Computed values

Formula; System; Functional; Remark; Defect level (+5/+4) above EV of a-InGaZnO4 [eV]
V_O–N complex near the a-SiO2/a-InGaZnO4 interface, model 2; 2.3 Å from interface 1 on the amorphous InGaZnO4 side; HSE06; "one site in one model; a metastable level; the glass itself may hold the carrier; the defect moves or rebonds away from this site; a nearby site is lower; a lower state of another sort isn't counted; includes a wider rearrangement of the stack; an unsure charge correction; this method missed its lab check"; 2.41